Calculated properties

ωB97X-D3(BJ) run on gaseous Hf(NMe2)3(OSiH3)⁻, doublet, anion of: tris(dimethylamido)(siloxo)hafnium (remark: the ion is at best metastable) finished: Hirshfeld charge of the hafnium atom = 0.52 e, minimum Hirshfeld fragment charge q(NMe₂) of one dimethylamido ligand = -0.39 e, highest Hirshfeld charge on an NMe2 ligand = -0.32 e, Hirshfeld charge on the siloxo ligand = -0.50 e, Hirshfeld spin population ρ_spin(Hf) = 0.73, minimum Hirshfeld spin population on a single dimethylamido ligand = 0.04
r2SCAN on r2SCAN+rVV10 geometries run on pristine (10-10)-oriented slab of wurtzite-phase ZnO, F atom (in F5Mo; bonded to Mo; F-Mo 1.85 Å; one of 2 alike) of reacted MoF6 (split into F5MoO (with O from the slab, on Zn) and F (on Zn)), coverage 0.75 per nm² (remark: other products may be lower) finished: atoms-in-molecules (AIM) charge on F in the ground state = -0.58 e, spread of initial-state F 1s binding-energy shifts over like sites (maximum minus minimum) = 0.06 eV
binary-encounter-Bethe (BEB) theory on G0W0 levels//ωB97X-D3(BJ) run on gaseous AlH2, name: aluminium dihydride (remark: this method missed its lab check) finished: total electron ionization (EI) cross-section maximum = 4.88 Å²
one-shot HSE06 on r2SCAN+rVV10 orbitals and geometries run on a free-standing (110) film of 4 cation layers cut from rutile (P42/mnm) GeO2, 2×1 cell, with 1 × (O replaced by 2 F) on each face per 36 Å² cell (remark: not checked against measurements; the k-mesh can miss a band edge) finished: electron affinity (EA) based on the bulk conduction band edge, averaged over the top and bottom surfaces = 6.34 eV
PBEsol on HSE06 geometries run on hexagonal lanthanum sesquioxide, N-N pair (N_O–N_O), charge -1, spin 1/2, on the O site with 6 La at a mean 2.73 Å and the O site with 4 La at a mean 2.39 Å, about Cs symmetry, nucleus: La with 6 O at 2.37 to 2.76 Å and 1 N at 2.75 Å, 2.75 Å from the atom with the most spin (remark: this charge is never the stable one; the isotropic part lacks core polarization) finished: ¹³⁹La isotropic hyperfine coupling constant = -12.8 MHz, anisotropic ¹³⁹La hyperfine coupling constant b (A∥ = a + 2b) = -1.56 MHz
BEEF-vdW on rev-vdW-DF2 geometries run on uncovered β-Ga2O3 (010) surface, ordered monolayer of the thiol C8H18S (R-SH → RS* + H*, R = octyl, H* on a surface anion), 2.91 molecules per nm², 2 per cell (remark: not checked against measurements; the uncoated surface has a lower, rebuilt form) finished: average reaction energy per adsorbate (uncoated surface and gas as reference, negative = favourable) = -2.43 eV
r2SCAN-D4/SMD//B3LYP-D4 run on cleavage of the Si–N bond of the silicon nitride cluster model Si(NH2)2(OH)-NHSiH3 by HF in aqueous solution, 6 further explicit waters, etchant at 1 mol/L, associative path (remark: this method missed its lab check; the change with temperature is unreliable; probably overstates the barrier, as another protonated group would leave first; ωB97M-V's Si-N barriers are far below those from measured etch rates) finished: lg(k/s⁻¹) per bond from Eyring theory at 80 °C and c(etchant) = 1 mol/L = 7.1
ωB97M-V/SMD//B3LYP-D4 with 12 explicit outer waters and a learned potential's vibrations run on aqueous conversion of [Ba(C2H3O2)(H2O)8]⁺ (capped square antiprismatic, singlet, ligand bound by 1 carboxyl O) to [Ba(C2H3O2)(H2O)6]⁺ (dodecahedral, singlet, ligand bound by 2 carboxyl O), balanced by liquid water; ligand, in any protonation state: acetate (remark: not checked against measurements; unsure by about 10 kJ/mol) finished: standard-state Gibbs free energy change (25 °C) = 19.0 kJ/mol
harmonic transition-state theory on rev-vdW-DF2 run on the reaction cyclo[CH(CH2CH3)CH2CH2CH2CH2]* → cyclo[C(CH2CH3)CH2CH2CH2CH2]* + H* on Al/Ru-terminated RuAl(110) (remark: this method missed its lab check on barriers) finished: log10(k1/s⁻¹), forward step, T = 200 °C = 3.7, log10(k1/s⁻¹), forward step, T = 300 °C = 5.3, log10(k1/s⁻¹), forward step, T = 400 °C = 6.4, log10(k_rev/s⁻¹) at 300 °C, per site at unit coverages = 6.5, log10 γ at 300 °C, γ = reaction probability per gas-surface collision = -3.2
RPBE on rescaled r2SCAN geometries (VASP) run on gold (space group Fm-3m), iridium on a gold site at a coherent twin boundary (CTB) on (111), relative to its site in the bulk (remark: not checked against measurements) finished: E_seg (hexagonal stacking, 0.0 Å from the fault midplane) = 0.055 eV, site energy at 2.4 Å from the fault center (cubic stacking) = 0.038 eV
HSE06 ΔSCF run on a-Al2O3/β-Ga2O3(-201), Ga atom (bonded to 5 O at 1.90 to 2.08 Å; 2.1 Å from the defect's centre; 7.0 Å into the β-Ga2O3 from the other interface) at an O vacancy (charge 0; 6.0 Å into the β-Ga2O3 from the interface) in a stack (remark: atoms' shifts narrowly missed their lab check; one small model of the interface; the glass has partly ordered) finished: ΔEB(Ga 2p) relative to the mean line in defect-free β-Ga2O3 = 0.00 eV
harmonic transition-state theory on RPBE//rev-vdW-DF2 run on reaction Rh(hfac)(CO)2* + O* → Rh(CO)2* + CF3C(O)2CHC(CF3)O* on Rh(111), hfac: hexafluoroacetylacetonate (remark: a ligand is bound by another atom than usual; the saddle is only one stage's, and another may be higher; DFT didn't follow the whole path) finished: log10(k_rev/s⁻¹) at 300 °C, per site at unit coverages = 8.3
r2SCAN+rVV10 run on tin(II) oxide (space group P4/nmm), litharge structure, in tension along [001], other stresses relaxed finished: gap between the layers (at 13.1% tensile strain) = 3.061 Å, gap between the layers (at 13.8% tensile strain) = 3.088 Å, gap between the layers (at 15% tensile strain) = 3.146 Å, gap between the layers (at 17.5% tensile strain) = 3.261 Å, gap between the layers (at 20% tensile strain) = 3.377 Å
ωB97X-D3(BJ) run on homogeneous gas reaction SiH2I2 + SiF2 → SiH2ISiF2I (bond insertion) finished: S(products) − S(reactants) at 298 K and 1 bar = -158.7 J/(mol K), reaction zero-point energy change ΔE_ZPE = 6.3 kJ/mol
DFT (r2SCAN) run on Te-site-doped CdTe (F-43m) with 9.0×10²⁰ Cl atoms per cm³ (6.25% of that sublattice), periodic array of neutral dopants, at the undoped r2SCAN+rVV10 lattice, site symmetry -43m (remark: not checked against measurements) finished: average bond length around Cl = 2.805 angstrom, shift of Cl away from its nominal lattice site = 0.00 angstrom, mean undoped-host bond length at the substitution site = 2.822 angstrom
hybrid DFT (HSE06) run on zinc blende carborundum, substitutional Co on the Si site (Co_Si), 3C polytype, charge 0, spin 1/2, about Cs symmetry, nucleus: Si with 4 C at 1.87 to 1.89 Å, 3.13 Å from the atom with the most spin, mean of 2 alike finished: Voronoi spin population of the atom = 0.012 electrons, spin-up minus spin-down s occupation in the atom's PAW sphere = 0.003 electrons, site-projected net spin of p character (PAW sphere) = 0.006 electrons